Computed values

[r2SCAN meta-GGA] Ga4In2As5Sb (P3m1) (remark: without LO-TO splitting): highest-frequency Γ mode without LO–TO splitting = 262 cm-1
[MACE-MPA-0 (machine-learned potential)] TiV3O6 (R3): shear modulus (VRH average) = 66.62 GPa, Young's modulus E in the Hill approximation = 179.1 GPa, C11 = 285.9 GPa, C12 = 156.4 GPa, C13 = 143.9 GPa, C33 = 266.5 GPa
[GGA-PBEsol] Hg6S5Te (P3m1): shear modulus (VRH average) = 14.24 GPa, Young's modulus E in the Hill approximation = 39.33 GPa, C11 = 75.58 GPa, C12 = 48.23 GPa, C13 = 40.29 GPa, C33 = 88.23 GPa
[r2SCAN meta-GGA] SnSi3 (P-3m1), +4.5% uniaxial deformation along [0001]: lowest zone-centre optic mode frequency (negative when imaginary) = 52.69 cm-1, average lattice thermal conductivity at 300 K = 50.16 W m-1 K-1, phonon thermal conductivity perpendicular to the c-axis at 300 K = 59.62 W m-1 K-1, c-axis κ_lat at 300 K = 31.25 W m-1 K-1, average lattice thermal conductivity of the isotopically pure crystal at 300 K = 58.44 W m-1 K-1
[HSE06 hybrid DFT] Ti4FeNi (P4/mmm): formation energy from the elements = -0.1 eV per atom
[HSE06 hybrid DFT] CsIBr2 (cesium dibromoiodide) (P63/mmc): volume = 63 Å³ per atom
[rev-vdW-DF2] CuAu2Ag6Sn3 (C2/m) (remark: doubtful: it includes the strain energy of another functional's geometry): AuAg2Sn–CuAg2Sn mixing energy (P4/mmm endmembers as reference) = 3.793 meV/atom
[PET-OMAD-S (machine-learned potential)] Al5P2As2Sb (Imm2): shear modulus (VRH average) = 35.56 GPa, Young's modulus E in the Hill approximation = 90.95 GPa, polycrystalline Poisson's ratio ν (Hill average) = 0.279, empirical Vickers hardness estimate = 5.370 GPa, longitudinal sound velocity vl (polycrystalline) = 5.844 km s⁻¹, shear sound speed (polycrystalline) = 3.237 km s⁻¹